Within LAK on r2SCAN geometries, an In atom (with a share of the trapped electrons; neighbours O at 2.28 and 2.30 Å; nearest metal Zn at 3.39 Å; 3.65 Å from the defect) at an O vacancy holding one H (charge -1; as H on metal; the missing O was bonded to 2 In and 1 Ga; nearest metals Ga at 1.6 Å, In at 2.3 Å, Ga at 3.3 Å, In at 3.6 Å and In at 3.7 Å) in low-density a-InGaZnO₄ model with ρ = 4.75 g·cm⁻³ (remark: such values missed their lab check, which had only other elements; a learned potential made the glass; metals trap two of the electrons, and in HSE06 such forms are almost never as stable as charge +1) is found to have a ¹¹⁵In quadrupolar coupling constant C_Q of 286 MHz and a quadrupole asymmetry parameter η of 0.13.

The reaction O-SiH(NMe2)2* + NH2 → O-SiH(NMe2)(NMeCH2)* + NH3 (hydrogen abstraction by a radical; following O-H* + SiH(NMe2)3 → O-SiH(NMe2)2* + HNMe2; the grafted Si is bonded to one O of the surface) on (101) face of α-cristobalite (SiO₂) bearing 4.9 single silanols (≡Si–OH) per square nanometre (periodic cell with a 1.63 nm² cross section) was studied in HSE06-D3(BJ)//r2SCAN+rVV10 with a ωB97M-V cluster correction (remark: not checked against measurements), where its energy of reaction ΔEr (reactants and products both separated) equals -0.69 eV, its reaction energy ΔE from non-interacting reactants to adsorbed products, desorption not included equals -0.84 eV and its energy cost of releasing the product molecule from the surface into the gas phase equals 0.15 eV.